Calculated properties

| Compound | System | Theory | Remark | Result |
|---|---|---|---|---|
| substrate-free HfO2 film 3 cation layers thick, cut parallel to the (100) plane of the tetragonal P42/nmc crystal | indexed on a 3.6 × 3.6 × 5.2 Å cell, bare | r2SCAN+rVV10 | not checked against measurements; the film left that phase as it relaxed, and what it became depends on the search | ⟨M–O⟩ bond length of 2-coordinated surface O atoms 2.00 Å; ⟨q_Bader⟩ of surface O_2c -1.24 e; ⟨M–O⟩ bond length of 3-coordinated surface O atoms 2.12 Å; ⟨q_Bader⟩ of surface O_3c -1.32 e |
| a free-standing (100) film of 7 cation layers cut from polar orthorhombic (Pca21) ZrO2 | polar axis c, bare | r2SCAN+rVV10 | not checked against measurements | ⟨M–O⟩ bond length of 2-coordinated surface O atoms 2.02 Å; ⟨q_Bader⟩ of surface O_2c -1.27 e; ⟨M–O⟩ bond length of 3-coordinated surface O atoms 2.10 Å; ⟨q_Bader⟩ of surface O_3c -1.32 e; ⟨M–O⟩ bond length of 4-coordinated surface O atoms 2.24 Å; ⟨q_Bader⟩ of surface O_4c -1.35 e |
| a free-standing (-111) film of 6 cation layers cut from monoclinic (P21/c) Hf0.5Zr0.5O2 | Hf and Zr in alternate planes, bare | r2SCAN+rVV10 | not checked against measurements | ⟨M–O⟩ bond length of 2-coordinated surface O atoms 1.98 Å; ⟨q_Bader⟩ of surface O_2c -1.21 e; ⟨M–O⟩ bond length of 3-coordinated surface O atoms 2.14 Å; ⟨q_Bader⟩ of surface O_3c -1.33 e; ⟨M–O⟩ bond length of 4-coordinated surface O atoms 2.19 Å; ⟨q_Bader⟩ of surface O_4c -1.36 e |